Simulation summary

Q: What does r²SCAN give for CsCl-type ThBi?
A: The bulk modulus B0 is 74 GPa.

Task: estimate the r²SCAN result for TmHfN2 (P4/mmm).
Answer: bulk modulus B0 235 GPa

Q: What does r²SCAN give for AuTa11N12 (R32)?
A: The bulk modulus B0 is 334 GPa.

Q: What does r2SCAN+rVV10 give for La3ZnO (Cmcm)?
A: The bulk modulus B0 is 58 GPa.

Q: What does r2SCAN+rVV10 give for beta-K2SO4-type thallous selenate?
A: The bulk modulus B0 is 33 GPa.

Q: What does r²SCAN give for Co2BeB2 (P4/mbm)?
A: The bulk modulus B0 is 269 GPa.

Task: estimate the r²SCAN result for brownmillerite Sr2In2O5.
Answer: bulk modulus B0 111 GPa

Q: What does r²SCAN give for Eu2MgGa3 (Cm)?
A: The bulk modulus B0 is 47 GPa.

Task: estimate the r²SCAN result for Sc3Ga5O12 (Ia-3d).
Answer: bulk modulus B0 181 GPa

Task: estimate the r2SCAN+U+rVV10 result for Fe2(C2O4)(HPO4)2·2H2O (P-1).
Answer: bulk modulus B0 43 GPa

Task: estimate the r²SCAN result for Fe6CoAl (R-3m).
Answer: bulk modulus B0 174 GPa

Q: What does PBEsol give for Y2Rh3Sn5 (Cmc2_1)?
A: The bulk modulus B0 is 114 GPa.

Task: estimate the PBEsol result for CuSb (P63/mmc).
Answer: bulk modulus B0 98 GPa

Q: What does r2SCAN+rVV10 give for HgAl2Te4 (I-4)?
A: The bulk modulus B0 is 34 GPa.

Q: What does r2SCAN+rVV10 give for Cd4TeSe3 (Pmm2)?
A: The bulk modulus B0 is 51 GPa.

Q: What does r2SCAN+rVV10 give for Ti2Ge (P-62m)?
A: The bulk modulus B0 is 144 GPa.